Calculated properties

Q: What does r²SCAN give for monoclinic BaMg$_9$Al$_3$ (space group C2/m, #12)?
A: The average Bader volume of Ba is 29.6 Å3, the average Bader volume of Mg is 12.5 Å3 and the average Bader volume of Al is 50.0 Å3.

Q: What does r²SCAN give for monoclinic BaSc$_2$F$_8$ (space group C2/m, #12)?
A: The elastic constant C$_{11}$ is 216 GPa, the elastic constant C$_{12}$ is 59.6 GPa, the elastic constant C$_{13}$ is 73.4 GPa, the elastic constant C$_{22}$ is 194 GPa, the elastic constant C$_{23}$ is 75.9 GPa and the elastic constant C$_{33}$ is 177 GPa.

Q: What does r²SCAN give for rhombohedral Ga$_4$B$_6$O$_{15}$ (space group R3, #146)?
A: The average net Bader charge per Ga atom is 2.07 e, the average net Bader charge per B atom is 2.43 e and the average net Bader charge per O atom is -1.53 e.

Task: estimate the r²SCAN result for tetragonal CaCu$_2$GaAl (space group P4/nmm, #129).
Answer: shortest Cu–Al bond length 2.43 Å, shortest Cu–Ga bond length 2.49 Å and shortest Ca–Cu bond length 3.18 Å

Task: estimate the r²SCAN result for Ba5La (space group P2/m).
Answer: theoretical density 3.81 g/cm³

Q: What does r²SCAN+rVV10 give for monoclinic YInTe$_2$ (space group C2/m, #12)?
A: The m$_e$* is 0.56 m₀.

Q: What does r²SCAN+SOC give for BaIBr (space group Pnma)?
A: The magnitude of the valence-band spin splitting is 0.00 meV, the linear-in-k valence-band spin-splitting parameter is 0.00 eV Å, the conduction-band spin splitting is 0.00 meV and the linear spin-splitting coefficient of the conduction band is 0.00 eV Å.

Task: estimate the r²SCAN result for Ca6In2O (space group Fm-3m).
Answer: ε$_2$ at 0.5 eV excluding the intraband (Drude) term 5.1, ε$_2$ at 0.75 eV excluding the intraband (Drude) term 3.6, ε$_2$ at 1 eV excluding the intraband (Drude) term 6.5, ε$_2$ at 1.25 eV excluding the intraband (Drude) term 9.7, ε$_2$ at 1.5 eV excluding the intraband (Drude) term 15 and ε$_2$ at 2 eV excluding the intraband (Drude) term 16

Task: estimate the r²SCAN result for tetragonal Ti$_2$Cu$_2$Au (space group P4/mbm, #127).
Answer: CIELAB lightness L* 80, a* value -4, b* coordinate in CIELAB colour space 5 and CIELAB chroma C* 6

Q: What does r²SCAN give for NaHI2O6 (space group C2/c)?
A: The shortest H–O bond length is 1.20 Å, the shortest I–O bond length is 1.80 Å and the shortest Na–O bond length is 2.39 Å.

Q: What does r²SCAN give for monoclinic AgRuF$_5$ (space group C2/c, #15)?
A: The elastic constant C$_{44}$ is 13.5 GPa, the elastic constant C$_{55}$ is 25.5 GPa, the elastic constant C$_{66}$ is 6.5 GPa, the elastic constant C$_{15}$ is 5.1 GPa, the elastic constant C$_{25}$ is -4.4 GPa and the elastic constant C$_{35}$ is 7.7 GPa.

Task: estimate the r²SCAN result for orthorhombic Pd$_6$Pt$_5$Sn (space group Cmmm, #65).
Answer: ε$_2$ at 0.5 eV excluding the intraband (Drude) term 131, ε$_2$ at 0.75 eV excluding the intraband (Drude) term 71, ε$_2$ at 1 eV excluding the intraband (Drude) term 54, ε$_2$ at 1.25 eV excluding the intraband (Drude) term 39, ε$_2$ at 1.5 eV excluding the intraband (Drude) term 30 and ε$_2$ at 2 eV excluding the intraband (Drude) term 20

Task: estimate the r²SCAN result for tetragonal Ru$_3$ZnAl$_4$ (space group P4/mmm, #123).
Answer: elastic constant C$_{11}$ 351 GPa, elastic constant C$_{12}$ 90.7 GPa, elastic constant C$_{13}$ 123 GPa, elastic constant C$_{33}$ 283 GPa, elastic constant C$_{44}$ 116 GPa and elastic constant C$_{66}$ 83.1 GPa

Task: estimate the r²SCAN+rVV10 result for monoclinic BaNiCu (space group P2$_1$/m, #11).
Answer: shortest Ni–Cu bond length 2.35 Å and shortest Ba–Ni bond length 2.92 Å

Task: estimate the r²SCAN+rVV10 result for orthorhombic Ba$_2$Sb (space group Pnma, #62).
Answer: N(E$_F$) with SOC 0.08 per eV per atom

Task: estimate the r²SCAN result for tetragonal Zr$_5$Co$_4$Pt (space group P4/mmm, #123).
Answer: B$_0$ 139 GPa